First-principles data

O3≡Si• dangling bond near the SiO₂/Si(001) interface, 3.1 Å into the amorphous SiO2 from interface 1, total charge 0, reaction: Si• + NH3 → Si-NH2 + H by r²SCAN + transition-state theory with a kT/h prefactor (remark: one path at one site in one model; the bonds that change differ from those named; the products have a lower arrangement; not checked against measurements) -> log10 of the zero-point-corrected reverse rate per second (at 125 °C) 10.1, log10 of the zero-point-corrected reverse rate per second (at 400 °C) 11.5